[PBEsol+D3(BJ)] monoclinic Rb2CaZn2Se2S2 (Cm, no. 8): electron effective mass = 0.24 m0
[DFT-LDA] monoclinic Y2OS2(001) (P21/c, no. 14), d_slab = 10.1 Å: valence band maximum below the vacuum level = 6.25 eV
[DFT-LDA] monoclinic In2Ga2P3As (Pm, no. 6), neutral antisite Ga on the P sublattice (site 3 of 6), 32 atoms per supercell: maximum spin magnetic moment on a single atom = 0.000 Bohr magnetons
[rVV10] monoclinic Pt5Se9Te (Cm, no. 8), sheet, layer count 2 (remark: doubtful): EA = 4.94 eV
[AM05] MgCuSi (P31m), neutral Cu-on-Si antisite (next to 6 Cu and 3 Mg), 27-atom cell, from the pure elements (remark: doubtful: it includes the strain energy of another functional's geometry): ΔEf = 0.24 eV
[HSE] trigonal HfV8Mo3 (P3m1, no. 156), neutral Mo vacancy defect (next to 4 Mo and 12 V), 36 atoms per supercell: N(E) within ~0.4 eV of EF = 0.731 states/eV per atom
[GGA-PBEsol] VPd3 (Pm-3m), Bi substituting for Pd, 1 in 24: unit cell dimension a = 3.870 Å, average bond length at the dopant site (12 nearest neighbors) = 2.817 Å, volume change per atom = 2.615 %
[BEEF-vdW] monoclinic CuInGa3 (P21/m, no. 11) (remark: doubtful: it includes the strain energy of another functional's geometry): heat of formation = 0.03 eV/atom
[LC-ωPBE] FeB2O4 (C2/c) (remark: not the ground state): theoretical widest band gap in the vicinity of the Fermi level = 9.559 eV, theoretical E_LUMO − E_HOMO = 9.559 eV, maximum spin magnetic moment on a single atom = 3.602 Bohr magnetons
[GGA-PBEsol] monoclinic ZrTiCoNiGe2 (Pm, no. 6): N(E) within ~0.4 eV of EF = 0.725 states/eV per atom, ΔE_mix vs. Pmc21 Zr2CoNiGe2 and Pmc21 Ti2CoNiGe2 = 15.33 meV per atom
[r²SCAN] tetragonal CuNiO2 (I4122, no. 98): ρ_calc = 6.290 g/cm³, mean NN distance = 1.885 Å, unit cell dimension a = 4.022 Å, c-axis length = 10.07 Å, average distance between Cu and its 4 nearest neighbours = 1.929 Å, average distance between Ni and its 4 nearest neighbours = 1.870 Å
[r²SCAN] tetragonal SrMnP (P4/nmm, no. 129), neutral antisite P on the Mn sublattice, 24 atoms per supercell (remark: doubtful): N(E) within ~0.4 eV of EF = 0.498 states/eV per atom, DOS spin polarization near EF = -13.33 %, net spin magnetic moment per cell = 8.786 Bohr magnetons, maximum spin magnetic moment on a single atom = 3.077 Bohr magnetons
[rVV10] monoclinic CaMnCl6 (C2, no. 5), sheet, 1L: EA = 6.10 eV
[r2SCAN+SOC] rhombohedral Ti3MoC4 (R-3m, no. 166), neutral antisite Ti on the Mo sublattice, 32 atoms per supercell, pure elements as reference: ΔEf = -2.15 eV
[r2SCAN+SOC] monoclinic CaAgGe2(010) (P21/m, no. 11), d_slab = 8.5 Å (remark: doubtful: it includes the strain energy of another functional's geometry): surface energy = 0.80 J m-2
[B3LYP] rhombohedral Ca4Sn3GeN8 (R-3m, no. 166): theoretical widest band gap in the vicinity of the Fermi level = 2.918 eV, theoretical E_LUMO − E_HOMO = 2.918 eV